Simulation summary

formula, symmetry, case, theory, remark, result
vitreous ZrSiO₄, -, one Kr atom, PBE0-D3(BJ) on r2SCAN+rVV10 geometries, not checked against measurements; a learned potential made the glass; in some cells what the saddle joins is unconfirmed, "median permeation barrier over 5 cells (highest point on the lowest-barrier path through the glass, relative to the free gas) 3.17 eV; median percolation barrier for diffusion through 5 glass cells, each measured from its deepest site 3.04 eV"
Pd₂Si, "P-62m, #189", "scandium diffusing by the vacancy mechanism, substitutional on the Pd site, paired with V_Pd", r²SCAN, -, "net atomic charge of Sc from Bader analysis, lowest-energy state 1.66 e; magnetic moment of Sc in the lowest-energy state 0 Bohr magnetons; relaxation volume in the lowest-energy state -0.8 Å3; shortest Sc-Pd distance in the lowest-energy state 2.79 angstrom; shortest Sc-Si distance in the lowest-energy state 2.84 angstrom"
"bare θ-TaN(0001), ending in Ta", -, "ordered monolayer of the carboxylic acid C9H18O2 (R-COOH → RCOO* + ½ H2, R = octyl), 3.84 molecules per nm², 2 per cell", rev-vdW-DF2, "this kind of calculation missed its lab check; a carboxylate has bent over, and binds through its carbon too", "SAM thickness (uncoated surface's top atom to molecules' top atom, H atoms excluded) 9.0 angstrom"
"trivalent Si (one dangling bond, neighbors Ge, O and Si) near the interface between SiO₂ and (001)-oriented Si₀.₅Ge₀.₅ epitaxially strained to Si", -, "0.7 Å into the Si0.5Ge0.5 from interface 2, total charge 0, reaction: Si• + HF → Si-F + H", HSE06, "one path at one site in one model; the released atom ends up bonded, not free; an end point may not be fully relaxed; more than one step, with one saddle converged; the path dips below its end; not checked against measurements", reverse energy barrier 1.13 eV
orthorhombic Hf0.5Zr0.5O2 between TiN(111) electrodes, -, Ti atom (bonded to 4 N at 2.02 to 2.11 Å and 1 O at 2.11 Å; 3.0 Å from the defect's centre; in the electrode's outer plane that the polarization points towards) at a Ti vacancy (in the electrode's outer plane that the polarization points towards) in a stack, LAK ΔSCF on r2SCAN geometries, atoms' shifts narrowly missed their lab check; one small model of the interface; atoms move off their sites; the stack's own moments are left out, "Ti 2p3/2 CEBE (zero at E_F, scale calibrated to one measured line) 454.46 eV; Ti 2p core-level shift relative to the mean binding energy inside the defect-free electrode -0.53 eV"
"hydroxylated monoclinic ZrO2(-111), with 4.5 bridging OH per nm²", -, "reaction O-H* + AlMe2(OiPr) → O-AlMe(OiPr)* + CH4 (first ligand exchange), 1.33 nm² cell", r2SCAN+rVV10, -, final-state Al–O bond length (new bond) 1.74 angstrom
Hf₀.₅Zr₀.₅O₂ in the centrosymmetric orthorhombic Pbcn structure with lanthanum substituting for 3.12% of the cations and hydrogen for 1.56% of the anions, -, "cell and ions relaxed to zero stress, single Zr₁₆Hf₁₅LaO₆₃H SQS cell", r2SCAN+rVV10, -, effective coordination number of lanthanum 6.5; mean bond length at La sites 2.368 angstrom; effective coordination number of hafnium 5.8; mean bond length at Hf sites 2.080 angstrom; effective coordination number of zirconium 5.7; mean bond length at Zr sites 2.095 angstrom
F-covered Ni₂Al₃(10-11) surface with Al termination (atomic F adlayer), -, 1.21 nm² surface supercell, rev-vdW-DF2, not checked against measurements; the surface itself rearranges, "mean formation energy per adsorbate at 6.6 per nm², against F₂(g) -4.63 eV; mean formation energy per adsorbate at 8.3 per nm², against F₂(g) -4.63 eV; mean formation energy per adsorbate at 10.8 per nm², against F₂(g) -4.59 eV; mean formation energy per adsorbate at 12.4 per nm², against F₂(g) -4.56 eV; mean formation energy per adsorbate at 17.4 per nm², against F₂(g) -4.46 eV"
"bare, unpassivated (10-10) GaN", -, "surface Ga atom (bonded to H and 3 N; 0.1 Å below the adsorbate-free surface's top heavy atom) beside reacted B2H6 (rearranged), adsorbed at an areal density of 1.01/nm²", r2SCAN+rVV10, other products may be lower, interatomic distance between bonded Ga and H atoms 1.76 angstrom; min. Ga-N bond distance 1.90 angstrom; distance from Ga to its farthest bonded N neighbor 1.91 angstrom
OH-terminated α-cristobalite SiO₂(101) with 4.9 OH nm⁻² as single silanols, -, "reaction O-ZrCl(OH)2* + H2O → O-Zr(OH)3* + HCl (co-reactant's ligand exchange; following O-H* + ZrCl4 → O-ZrCl3* + HCl and then O-ZrCl3* + H2O → O-ZrCl2(OH)* + HCl and then O-ZrCl2(OH)* + H2O → O-ZrCl(OH)2* + HCl; the grafted Zr is bonded to one O and one OH of the surface), 1.63 nm² surface cell", HSE06-D3(BJ)//r2SCAN+rVV10, the saddle may be that of another motion, calculated thin-slab band gap including surface states at the transition state 6.91 eV
gaseous SiH2(NCMe), -, name: (acetonitrile)dihydridosilicon, G0W0@ωB97X-D3(BJ)//ωB97X-D3(BJ), -, "BE of occupied level 7 (levels counted from the highest, degeneracies grouped) 19.1 eV"
an extra K atom in amorphous SnO2, -, "charge +1, Fermi level at mid-gap, mean over cells' lowest sites", r²SCAN, not checked against measurements; a learned potential made the glass, heat of solution relative to bulk K -2.97 eV; solution energy relative to a free K atom -3.82 eV
Ag substituting for Al at the Σ3 (111)[1-10] symmetric tilt grain boundary in CsCl-type NiAl, -, "substituting for Al 1.8 Å from the boundary plane, one solute atom per 0.57 nm²", r²SCAN, not checked against measurements, energy change on moving the solute from a substitutional site in bulk NiAl to the segregation site -0.03 eV
HfO₄Zr, "Pc, #7", "lanthanum-tungsten pair (La(Hf)–W(Hf)), ferroelectric orthorhombic phase with alternating (001) planes of Hf and Zr, q = -2, S = 3/2, near-C1 symmetry", PBEsol on HSE06 geometries, -, total spin-up minus spin-down population of the Hf atoms 0.05 electrons; total spin-up minus spin-down population of the La atoms 0.01 electrons; total spin-up minus spin-down population of the O atoms 0.71 electrons; total spin-up minus spin-down population of the W atoms 1.97 electrons; total spin-up minus spin-down population of the Zr atoms 0.26 electrons
"H-covered Si(001)-2×1, strained by +1.5% in its plane", -, "neutral Te atom on Si's site, 2.44 nm² cell", r2SCAN+rVV10, this method missed its lab check, "segregation energy from layer 9 to the surface layer, negative if favorable -0.74 eV; segregation energy from layer 9 to layer 2, negative if favorable -0.40 eV; segregation energy to the 3rd atomic layer from the 9th, between the dimer rows (negative = energetically favored) -0.07 eV; energy change on moving the atom from the ninth to the fourth layer, between dimer rows -0.07 eV; segregation energy from layer 9 to layer 4 (beneath a dimer row), negative if favorable 0.18 eV; ΔE_seg (L9 → L6), <0 favourable 0.00 eV"
"aqueous oxidation of the Si-C bond in Si(OH)₂F-CH₂SiH₃, a cluster model of SiC or SiCO, by H₂O₂ with F⁻", -, "stepwise oxidation mechanism, with 3 additional explicit waters, etchant as a preformed complex at 1 M", ωB97M-V/SMD//B3LYP-D4, "this method missed its lab check; the change with temperature is unreliable; probably too high, as this functional overestimates saddles with a long O-O bond", Gibbs free energy barrier at 80 °C (largest rise from the reactants or any preceding minimum) 152.1 kJ mol⁻¹; per-bond log10 TST rate (rate in s⁻¹) for 1 M preassociated etchant at T = 80 °C -9.6
"W-for-Co substitution at the coincidence-site-lattice interface of CoSi₂(111) (Si-terminated) and TaN(0001) (WC-type, Ta-terminated)", -, "on the most loosely packed Co site, 0.86 nm²/solute, 7:12 matched surface cells, rotated 10.9°, TaN strained by -2.2%/-2.2%", r²SCAN, "not checked against measurements; an idealized interface, with no sites tried inside the TaN", "segregation energy from its most stable form, off the lattice sites beside an empty Co site, in bulk CoSi2 (negative if bound) -1.49 eV"
Al₃V, "I4/mmm, #139", "brittle cleavage parallel to the (101) crystallographic plane, D0₂₂, stepped cut, in-plane cell 4.89 Å × 7.21 Å at 74°", r²SCAN, not checked against measurements; r2SCAN probably overstates the clean faces' magnetism, "relaxed cleavage energy (sum over both faces, most stable structure found in r2SCAN) 3.78 J m⁻²"
gaseous Fe(CO)2, -, name: dicarbonyliron, G0W0@ωB97X-D3(BJ)//ωB97X-D3(BJ), not checked against measurements, "BE of occupied level 1 (levels counted from the highest, degeneracies grouped) 6.2 eV; BE of occupied level 2 (levels counted from the highest, degeneracies grouped) 7.3 eV; BE of occupied level 3 (levels counted from the highest, degeneracies grouped) 7.8 eV; BE of occupied level 4 (levels counted from the highest, degeneracies grouped) 9.0 eV; BE of occupied level 5 (levels counted from the highest, degeneracies grouped) 10.2 eV; BE of occupied level 6 (levels counted from the highest, degeneracies grouped) 14.4 eV"
aqueous-phase conversion of [Cd(HSO₄)(H₂O)₅]⁺ to [Cd(SO₄)(H₂O)₅] with release of H⁺, -, "ligand, in any protonation state: sulfate", ωB97M-V/SMD//B3LYP-D4 with 12 explicit outer waters, this method missed its lab check; the method's mean absolute error on like measurements is 1.6 log units, −log₁₀ K_a (T = 25 °C) -1.6; ΔG° of reaction at 25 °C -8.9 kJ mol⁻¹
amorphous InZnO_x (In/Zn = 2/1), -, "O atom (bonded to 2 In and 3 Zn at 2.08 to 2.30 Å), melt-quench model no. 3, without defects", r²SCAN, "such values missed their lab check; a learned potential made the glass; the sign means little, as η is near 1", C_Q (e²qQ/h) of ¹⁷O 1.85 MHz; η (EFG) 0.97
vitreous TiO₂, -, "reaction Ti-O + CH3OH → Ti-OCH3 + H-O of one molecule with one Ti-O bond, one bond selected for low E_TS, r = 2.08 Å, CN(attacked Ti) = 5 O, CN(leaving O) = 2 Ti, θ(Ti–O–Ti) = 143°", transition-state theory on r2SCAN+rVV10, not checked against measurements; a learned potential made the glass; other bonds change too; the attacked bond doesn't fully break; no tunnelling or back reaction, "log10 prefactor (s⁻¹, incl. ZPE term, 25 °C) 14.9; log10 prefactor (s⁻¹, incl. ZPE term, 400 °C) 13.7; log10 prefactor (s⁻¹, incl. ZPE term, 900 °C) 13.3"
fluorine incorporated in place of oxygen in a low-density amorphous InGaZnO₄ network (mass density 4.75 g/cm³), -, O site originally coordinated by Ga (1.82 Å) and two In (2.07 and 2.17 Å), DD-PBE0, a learned potential made the glass; not checked against measurements; one site in one model, "Fermi level, counted upwards from the conduction band minimum, at which the ion takes two electrons and parts into a neutral O vacancy and a distant ion (charge +1) -0.41 eV"
zinc-blende GaP, "F-43m, #216", "chromium on the gallium site (Cr(Ga)), charge 0, spin 3/2, about C3v symmetry, nucleus: P with 3 Ga at 2.35 to 2.38 Å and 1 Cr at 2.36 Å, 2.36 Å from the atom with the most spin, mean of 3 alike", r2SCAN on HSE06 geometries, -, ∫(ρ↑ − ρ↓) dV over the atom's Voronoi cell -0.087 electrons